Simulation summary

At the PBE level, Mn3Co3AsSbP [No. 174] (at 2.5 GPa) shows a net magnetic moment μ of 1.1 Bohr magnetons per atom.